DFT results

- Cl on O's site in amorphous In-Zn oxide (In:Zn = 1:3), at an O site originally bonded to Zn at 1.95 Å, Zn at 1.98 Å, Zn at 2.01 Å, In at 2.22 Å: HISS (remark: a learned potential made the glass; not checked against measurements; one site in one model) trap depth E<sub>c</sub> − E<sub>t</sub> (−/+) -1.19 eV
- the transition state for diffusion of H into the Al/Sc-terminated Al3Sc(111) surface, the most weakly bound atom of an adsorbed layer of 10.3 H atoms/nm² (9 per cell), with the others left on the surface, between its most stable site on the surface and that up to 2.15 Å deep: rev-vdW-DF2 (remark: the saddle leads to a state with another adatom moved) vibrational wavenumber of H in the frozen host (lower of two modes normal to the path) 940 cm⁻¹, H vib. freq. (fixed host, higher of 2 modes ⊥ to path) 1506 cm⁻¹
- initially bare Ir(111), after adsorbing 1.3 N per nm², removal of one surface atom as Ir(g), 0.76 nm² cell: rev-vdW-DF2//r²SCAN+rVV10 (remark: not checked against measurements; an upper bound) minimum removal energy over the sites sampled, any ligands coming from the surface 9.41 eV
- HfO<sub>2</sub>/GaAs(110) interface, O atom (bonded to 3 Hf at 1.99 to 2.14 Å; 2.0 Å into the amorphous HfO2 from the interface) in a stack: HSE06 (remark: one small model of the interface) ground-state IAO charge of O -0.73 e
- gas-phase SiH<sub>3</sub>⁺ production via e⁻ + CH<sub>2</sub>SiH<sub>3</sub> → SiH<sub>3</sub>⁺ + CH<sub>2</sub> + 2e⁻, parent molecule: silylmethyl radical: r²SCAN-D4//ωB97X-D3(BJ) (remark: not checked against measurements) thermodynamic threshold energy at 0 K 12.30 eV
- wurtzite aluminum nitride in P6<sub>3</sub>mc, #186, C-on-Al substitution, charge 0, spin 1/2, about Cs symmetry, nucleus: Al with 4 N at 1.87 to 2.03 Å, 3.15 Å from the atom with the most spin: HSE06 (remark: the isotropic part lacks core polarization) smallest-magnitude principal value of the ²⁷Al hyperfine tensor 79.5 MHz, ²⁷Al principal hyperfine constant A<sub>ii</sub> (middle in magnitude) 79.7 MHz, ²⁷Al principal hyperfine constant A<sub>ii</sub> (largest in magnitude) 93.7 MHz
- NiCl<sub>2</sub>(10-14), reaction Ni* + 2 Cl* + NH3(g) → Ni vacancy + NiCl2(NH3)(g) at a top Ni atom (originally bonded to 5 Cl), 1.44 nm² cell: ωB97M-V//r²SCAN+rVV10 (remark: not checked against measurements) ΔE<sub>rxn</sub> per atom removed (overall reaction) 2.18 eV
- Heusler AlHfNi<sub>2</sub> in Fm-3m, #225, (001) top surface, current in that plane and perpendicular to [110], single crystal with fully diffuse surfaces: r²SCAN + a Boltzmann size-effect model (remark: not checked against measurements; its bulk resistivity comes from a calculation that missed its lab check) line resistivity at 295 K (5 nm CD, aspect ratio 1) 59.2 μΩ-cm, line resistivity at 295 K (10 nm CD, aspect ratio 1) 48.2 μΩ-cm, line resistivity at 295 K (20 nm CD, aspect ratio 1) 43.1 μΩ-cm